Calculated properties

DFT (PBE) run on orthorhombic ordered ZnS0.6Se0.2Te0.2 (Imm2) finished: electron effective mass = 0.12 m_0
DFT (PBEsol) run on (110)-oriented beta-NiMn surface, 6.1 Å slab finished: surface energy γ = 2.07 J m-2
r2SCAN+D4 run on (11-20)-oriented trigonal ordered Hg0.5Zn0.5O surface (P3m1), 6.8 Å slab finished: IP = 6.36 eV
DFT (PBEsol) run on (100)-oriented orthorhombic ordered Ga0.2Al0.8As surface (Imm2), 6.0 Å slab finished: IP = 5.31 eV
DFT (PBE) run on orthorhombic ordered InAs0.75Sb0.25 (Amm2), Si dopant on an As site (Si_{As}) (site 2 of 2), doped with 8.33% silicon finished: a = 4.444 Å, unit-cell edge length b = 8.874 Å, lattice parameter c = 12.66 Å, ⟨dNN⟩ (dopant site, 4-fold coordination) = 2.630 Å, change in average atomic volume = -0.397 %
EAM (force field) run on tetragonal Ta2W2Mo (I4mm) finished: elastic stiffness coefficient c44 = 117.5 GPa, ν_VRH = 0.309, longitudinal wave velocity of the polycrystalline aggregate = 4.832 km/s, transverse sound velocity vt of the polycrystalline aggregate = 2.542 km/s, Debye temperature from elastic constants = 331.9 K
DFT (PBEsol) run on orthorhombic TaW2Mo (Cmm2) finished: E_f = -0.07 eV/atom
HSEsol run on HfO2 (Pca21), (100) surface, 10.4 Å film (remark: doubtful: the cells may differ in a second way, such as a distortion that only some of them made, so their differences needn't come from the stated change) finished: calculated energy gap = 5.63 eV [experimental value: bulk HfO2 (amorphous): band gap = 5.7 eV (electron energy loss spectroscopy)]
DFT (PBEsol) run on orthorhombic MgPb (Pmma) finished: volume = 25.2 A^3/atom
DFT-LDA run on monoclinic VMoNi4 (C2/m) (remark: doubtful: it includes the strain energy of another functional's geometry) finished: E_f = -0.16 eV/atom
DFT (PBE) run on rhombohedral HfMoFe2Sb2 (R3m) finished: hole effective mass (harmonic mean over directions) = 1.744 m_0
r2SCAN+D3(BJ) run on orthorhombic K2GeAs2 (Ibam), neutral Ge vacancy defect (Vac_{Ge}), 30 atoms per supercell, pure elements as reference (remark: doubtful: it includes the strain energy of another functional's geometry) finished: formation enthalpy = 3.36 eV
PET-OMat-S (machine-learned potential) run on (11-20)-oriented trigonal BeZn2S2Se surface (P3m1), 5.6 Å slab finished: surface energy γ = 0.33 J m-2
r2SCAN meta-GGA run on Ta2WCN2 (Amm2), (010) surface, 4.4 Å film finished: calculated energy gap = 0.00 eV
HSE06@PBE run on KYF4 (R-3m) finished: calculated energy gap = 9.45 eV
DFT (PBEsol) run on (110)-oriented tetragonal K4PtNiH4 surface (P4/mmm), 5.7 Å slab finished: vertical distance between the film's topmost and bottommost nuclei = 2.971 Å, shortest nearest-neighbor distance = 1.564 Å